First-principles data

r2SCAN gives B_Si at the Σ5 (210)[001] STGB in diamond-cubic Si (Si-site substitution at 0.8 Å from the boundary plane, charge 0, 0.99 nm² per solute atom) (remark: not checked against measurements; a carrier is delocalized, so it depends on the cell's size) an impurity segregation energy with respect to the substitutional position in bulk Si (negative = attractive) of 0.01 eV.